Q: What does r²SCAN give for ZrSnSe4 [Imm2, no. 44]?
A: The ion-clamped dielectric constant (r²SCAN) is 9.74.